Computed values

Task: estimate the LAK on r2SCAN geometries result for an O atom (neighbours Ga at 1.83 Å (which has 4 O), Ga at 1.92 Å (3 O), In at 2.14 Å (4 O); 2.86 Å from the defect) at an O vacancy (charge +1; the missing O was bonded to 3 Ga; nearest metals Ga at 1.9 Å, Ga at 2.2 Å, Ga at 2.2 Å, Ga at 3.3 Å and In at 3.3 Å) in amorphous oxide of In and Ga in the atomic ratio 1:1 (remark: a learned potential made the glass; it may ionize in a larger cell; this form is never the stable one in HSE06).
Answer: net s spin on the atom (in its PAW sphere) 0.009 electrons and net p spin on the atom (in its PAW sphere) 0.038 electrons

Task: estimate the r2SCAN+rVV10 result for one CH4 molecule in porous organosilicate glass (SiCOH) with two methyl groups to three Si (modelled as Si27C18O45H54) (at one cell's bottleneck, centred 2.71 Å from the nearest atom of the undisturbed glass, closest contact H to H 2.41 Å) (remark: not checked against measurements; the glass is a bond-switching model; the gas only turns or shifts at the saddle; one of the path's saddles is unconfirmed, so the barrier may be too low; a lower path may be missing).
Answer: barrier to permeation (highest point of the easiest path through the glass, relative to the free gas) -0.11 eV, barrier to diffusion (highest point of the easiest path through the glass, relative to the lowest site) 0.12 eV and zero-point correction to the barrier to permeation 0.03 eV

Task: estimate the HSE06-D3(BJ)//r2SCAN+rVV10 result for the ligand transfer O* + BF3 → O-BF2* + F*, which hands F to a top Al atom (originally bonded to 3 O) on clean amorphous Al2O3 surface (1.11 nm² surface cell) (remark: not checked against measurements; one patch of a glass that a learned potential made).
Answer: adsorption energy before reaction (negative if bound) -1.60 eV and reaction energy (from the separated reactants to the product) -2.33 eV

Task: estimate the r2SCAN result for a Zn atom (bonded to 4 O; 2.47 Å from the defect) at interstitial H (charge -1; as a hydroxyl; nearest metals Zn at 2.5 Å, In at 2.8 Å, Ga at 2.9 Å, In at 2.9 Å and Ga at 3.5 Å) in reduced-density amorphous InGaZnO4 (ρ = 4.75 g cm⁻³) (remark: not checked against measurements; a learned potential made the glass; it may ionize in a larger cell; metals trap two of the electrons, and in HSE06 such forms are almost never as stable as charge +1; includes a lasting rearrangement of the glass; without the cell's charged background, about 0.2 eV higher per unit of positive charge; with the core hole its sign may differ).
Answer: initial-state Zn 1s binding-energy shift (relative to its element's mean in the defect-free film) -0.04 eV and initial-state Zn 1s binding-energy shift (relative to the same atom without the defect) 0.13 eV

Q: What does harmonic transition-state theory on rev-vdW-DF2 give for the elementary step Ta(NH)I5(ad) → TaI5(ad) + NH(ad) on ε-TaN(10-11) terminated by N atoms (remark: this method missed its lab check on barriers; a pose with a barely broken bond is lower; the path may rise further; the barrier may be far too high, as the path may not begin at the reactant's lowest pose; only an estimate, as no saddle converged; a reactant or product has no intact minimum)?
A: The log10 of the forward rate constant in s⁻¹ (200 °C) is 10.2, the log10 of the forward rate constant in s⁻¹ (300 °C) is 10.8 and the log10 of the forward rate constant in s⁻¹ (400 °C) is 11.1.

Q: What does r2SCAN+rVV10 give for one CO molecule in low-density amorphous SiO2 network (one amorphous cell, at its Si9O9 ring bottleneck, nearest atom 2.6 Å from the center in the gas-free matrix, minimum penetrant–matrix distance C–O 2.75 Å) (remark: not checked against measurements; the glass is a bond-switching model)?
A: The barrier to permeation (highest point of the easiest path through the glass, relative to the free gas) is -0.09 eV, the barrier to diffusion (highest point of the easiest path through the glass, relative to the lowest site) is 0.20 eV and the zero-point correction to the barrier to permeation is 0.03 eV.

Q: What does r2SCAN give for an O atom (bonded to 1 Ga and 3 Zn; 2.81 Å from the defect) at interstitial H (charge -1; as a hydroxyl; nearest metals Ga at 2.4 Å, Zn at 2.5 Å, Zn at 2.6 Å, Zn at 2.7 Å and Ga at 2.9 Å) in amorphous In-Ga-Zn oxide (In:Ga:Zn = 1:3:6) (remark: not checked against measurements; a learned potential made the glass; metals trap two of the electrons, and in HSE06 such forms are almost never as stable as charge +1; includes a lasting rearrangement of the glass; without the cell's charged background, about 0.2 eV higher per unit of positive charge; with the core hole its sign may differ)?
A: The initial-state O 1s binding-energy shift (relative to its element's mean in the defect-free film) is 0.30 eV and the initial-state O 1s binding-energy shift (relative to the same atom without the defect) is 0.05 eV.

Task: estimate the PW6B95-D3(BJ)//ωB97X-D3(BJ) result for the gas-phase abstraction Ru(C2H5)Cp(CO)2 + OH → Ru(C2H4)Cp(CO)2 + H2O (remark: the same calculation in ωB97M-V missed its lab check on activation energies).
Answer: activation enthalpy at 298 K (from separated reactants, doublet path) -17.5 kJ/mol

Task: estimate the CCSD(T)//PBE0-D3(BJ) result for the gas-phase reaction IrCl(cod) + SiH4 → IrH(cod) + SiH3Cl (cod: 1,5-cyclooctadiene) (remark: not checked against measurements).
Answer: reaction enthalpy at 298 K 51.6 kJ/mol

Q: What does HSE06 on r2SCAN+rVV10 geometries give for polar orthorhombic (Pca21) ZrO2 with Sc on 6.25% of the cation sites and compensating vacancies on 1.56% of the O sites ((111) film at -2% biaxial strain, one quasi-random Zr30Sc2O63 cell) (remark: not checked against measurements)?
A: The computed band gap (counting any defect levels) is 4.89 eV.

Task: estimate the ωB97M-V//r2SCAN+rVV10 result for the reaction Al(hfac)* + F* + Hhfac(g) → Al(hfac)2* + HF(g) at the added Al atom (originally bonded to 5 F) on α-AlF3(01-12) plus one AlF3 unit (1.92 nm² surface cell) (remark: not checked against measurements; a state may be metastable; crowded by its periodic images).
Answer: reaction energy of the ligand's uptake -0.90 eV

Task: estimate the r2SCAN-D4/SMD//B3LYP-D4 result for the aqueous reaction C2H10O3Si3 (SMILES C[Si]1(C)O[SiH2]O[SiH2]O1) + HF → SiF(CH3)2(OSiH2OSiH2OH) (undissociated species, c = 1 mol/L, pure H2O as implicit solvent only) (remark: checked against only a few measurements; the continuum hydrates HF too weakly).
Answer: Gibbs energy of reaction at 25 °C -28.9 kJ/mol

Q: What does HISS give for a vacancy of N in β-Si3N4 (P63/m) (on the N site with 3 Si neighbours at a mean 1.74 Å, net spin 1 μB at charge -2 and 0 μB at charge -3)?
A: The mass-weighted displacement ΔQ between the charge states (-2/-3) is 1.65 amu^½ Å and the largest displacement of an atom between the charge states (-2/-3) is 0.16 Å.

Q: What does HSE06//r2SCAN+rVV10 give for the clean (100) surface of MgO following HF adsorption to a coverage of 11.4 molecules/nm² (1.41 nm² surface cell) (remark: a rebuilt layer, which a real surface needn't reach)?
A: The shift of the vacuum level from the unmodified surface (against the potential deep in the slab) is 0.17 eV.

Q: What does ωB97X-D3(BJ) give for the transition state for the abstraction channel leading to AlF2 + SiCl3F in the gas-phase reaction of AlF3 with SiCl3 (doublet reaction channel)?
A: The Al-F distance (breaking bond) is 1.96 Å, the Al-F Mayer bond order (breaking bond) is 0.40, the Si-F distance (forming bond) is 1.70 Å and the Si-F Mayer bond order (forming bond) is 0.79.

Task: estimate the r2SCAN result for Rh (metallic rhodium) (No. 225) (under uniaxial tension along [110], all other stress components relaxed).
Answer: transverse strain (perpendicular to the load and to [001], at 1% tensile strain) -0.1 %, transverse strain (perpendicular to the load and to [001], at 2.5% tensile strain) -0.2 %, transverse strain (perpendicular to the load and to [001], at 5% tensile strain) -0.4 %, transverse strain (perpendicular to the load and to [001], at 7.5% tensile strain) -0.7 %, transverse strain (perpendicular to the load and to [001], at 8.8% tensile strain) -0.8 % and transverse strain (perpendicular to the load and to [001], at 10% tensile strain) -1.0 %

Q: What does ωB97X-D3(BJ) give for gaseous MoBr2(CO)3⁻ (doublet, anion of: dibromotricarbonylmolybdenum)?
A: The largest Br-Mo-C angle is 176 degrees, the smallest C-Mo-C angle is 81 degrees and the largest C-Mo-C angle is 92 degrees.

Task: estimate the rev-vdW-DF2 result for hydrogen adatom layer on the silicon-terminated TaSi2(10-12) surface (surface cell area 1.53 nm²) (remark: the surface itself rearranges; at best metastable in rev-vdW-DF2).
Answer: work function (23.6 per nm²) 4.62 eV and mean Bader charge per adsorbate (23.6 per nm²) -0.55 e

Task: estimate the PBEsol ΔSCF on r2SCAN+rVV10 geometries result for a C atom (in C5O5W; bonded to O and W, and to 3 W of the surface; C-O 1.38 Å, C-W 2.25 Å, C-surface W 2.09 to 2.27 Å) of reacted W(CO)6 (split into C5O5W (on W) and CO (on W)) on pristine W(110) (at a coverage of 0.88/nm²) (remark: its lab check passed, but had no case like this; other products may be lower).
Answer: core-level C 1s binding energy (from the Fermi level, calibrated to one measured line) 284.62 eV

Task: estimate the ωB97M-V//ωB97X-D3(BJ) result for the gas-phase dissociative ionization e⁻ + SnMeF2 → SnMeF + F⁺ + 2 e⁻ (remark: not checked against measurements).
Answer: thermochemical threshold energy at 0 K 20.98 eV

Task: estimate the PBEsol result for diffusion of interstitial copper in cassiterite (stannic oxide) (path: the lowest for long-range travel along one line, charge +1) (remark: not checked against measurements).
Answer: lowest principal value of the saddle's elastic dipole less the ground state's orientation average (positive if it expands the crystal) -2.3 eV, middle principal value of the saddle's elastic dipole less the ground state's orientation average (positive if it expands the crystal) -2.3 eV and highest principal value of the saddle's elastic dipole less the ground state's orientation average (positive if it expands the crystal) -1.9 eV

Q: What does LAK give for θ-Ni2Si (P63/mmc) (r2SCAN structure) (remark: the lattice has imaginary phonons at 295 K in one or more functionals)?
A: The mean Fermi velocity is 5.18 ×10⁵ m/s.

Q: What does r2SCAN+rVV10 give for the removal of one surface atom as In(g) on F/InP(110) with 12.2 F atoms nm⁻² adsorbed on the originally clean surface (1.47 nm² surface cell) (remark: not checked against measurements; a rebuilt layer, which a real surface needn't reach; an upper bound)?
A: The removal energy (at the easiest site found, with any ligands taken from the surface) is 4.80 eV.

Task: estimate the CCSD(T)//ωB97X-D3(BJ) result for the gas-phase reaction MoOCl4 + SiH3OH → MoO(OSiH3)Cl3 + HCl (second reactant: a molecular model of a lone silanol, in its smallest model; surface modeled: silica) (remark: not checked against measurements; its basis overbinds saddles with such heavy atoms, so the barrier is probably too low).
Answer: activation enthalpy at 298 K (from separated reactants, singlet path) 11.8 kJ/mol

Task: estimate the detailed balance with unit sticking on r2SCAN+rVV10//rev-vdW-DF2 result for CH3F on Mo(111) (remark: the same calculation in rev-vdW-DF2 missed its lab check on binding energies).
Answer: log10 of the desorption rate constant in s⁻¹ (200 °C) 9.5, log10 of the desorption rate constant in s⁻¹ (300 °C) 10.2 and log10 of the desorption rate constant in s⁻¹ (400 °C) 10.7

Q: What does r2SCAN give for S substituting for Al at the metastable form of the coincidence interface of IrAl(110) with O-terminated α-quartz SiO2(0001) (substituting on the most compressed Al site, one solute atom per 1.27 nm², matched at 10:6 surface cells, rotated by 0°, SiO2 strained by 1.4% and -0.6%) (remark: not checked against measurements; an idealized interface, with no sites tried inside the SiO2; the partner has distorted; the clean interface may be only metastable; the host has moments that may be an artifact; the solute relaxes over 1 Å off that site)?
A: The segregation energy from a substitutional site in bulk IrAl (negative if bound) is -1.08 eV.

Task: estimate the r2SCAN + T-matrix result for substitutional nickel on the silicon site in zinc-blende Ge0.5Si0.5 (No. 216) (ordered cell, neutral defect) (remark: not checked against measurements; rough, as its electronic state depends on the k-points; the real, disordered material conducts heat much less well).
Answer: resonant phonon-scattering frequency 0.96 THz

Task: estimate the unimolecular rate theory on ωB97M-V//PBE0-D3(BJ) result for gaseous Si(CH3)3(OC(CH3)(CHC(CH3)(O))) (p = 10 Pa, p(N2) = 100 Pa) (remark: this method missed its lab check on main-group rates; faster routes may be missing).
Answer: log10 of an upper bound on the total one-step unimolecular decomposition rate in s⁻¹ (100 °C) -28.7, log10 of an upper bound on the total one-step unimolecular decomposition rate in s⁻¹ (200 °C) -19.6, log10 of an upper bound on the total one-step unimolecular decomposition rate in s⁻¹ (300 °C) -13.1, log10 of an upper bound on the total one-step unimolecular decomposition rate in s⁻¹ (400 °C) -8.3 and temperature at which an upper bound on the total one-step unimolecular decomposition rate reaches 0.01 s⁻¹ 600 °C

Task: estimate the LDA result for (Be, Sn)-codoped w-GaN with Be on 8.33% and Sn on 8.33% of cation sites (unstressed single-domain crystal, disorder represented by a single Ga40Be4Sn4N48 quasirandom cell) (remark: not checked against measurements).
Answer: elastic constant C11 351 GPa, elastic constant C12 132 GPa, elastic constant C13 99 GPa, elastic constant C33 385 GPa and elastic constant C44 92 GPa

Task: estimate the scalar-relativistic CCSD(T) result for a neutral Si atom interacting with a neutral Ba atom in vacuum (classical trajectories on the repulsive branch of the lowest potential curve found, at the stated c.m. energy) (remark: not checked against measurements).
Answer: momentum-transfer cross section (at 100 eV) 4.71 Å² and momentum-transfer cross section (at 300 eV) 2.68 Å²

Q: What does PBE0-D3(BJ) give for gaseous InH2(vinyl)?
A: The In-H distance (centre to ligand) is 1.725 Å, the In-C distance (centre to ligand) is 2.136 Å, the intrinsic atomic orbital charge on the central In is 0.67 e and the Bader charge on the central In is 1.16 e.

Task: estimate the PBEsol + Boltzmann transport with a constant mean free path result for Ir3Si (I4/mcm) (r2SCAN structure) (remark: not checked against measurements).
Answer: transverse orbital magnetoresistance Δρ/ρ (averaged over three axes, with field times mean free path at 100 T nm) 2.1 %, transverse orbital magnetoresistance Δρ/ρ (averaged over three axes, with field times mean free path at 1000 T nm) 51 %, longitudinal orbital magnetoresistance Δρ/ρ (averaged over three axes, with field times mean free path at 100 T nm) 0.81 % and longitudinal orbital magnetoresistance Δρ/ρ (averaged over three axes, with field times mean free path at 1000 T nm) 18 %